Calculated properties

G₀W₀@r²SCAN + r²SCAN relaxation energies run on cubic boron arsenide (space group F-43m), boron-site lithium (Li_B) (remark: not converged with the cell's size; not checked against measurements) finished: (-/0) charge transition level above the VBM = 0.56 eV, (2-/-) charge transition level above the VBM = 0.99 eV
HSE06 on r²SCAN geometries run on Co interstitial in a-MgAl2O4, lowest-energy site per supercell, averaged over supercells (remark: not checked against measurements; a learned potential made the glass) finished: (2+/3+) charge transition level above the VBM = 0.23 eV, (+/2+) charge transition level above the VBM = 3.12 eV, (-/+) charge transition level above the VBM = 4.44 eV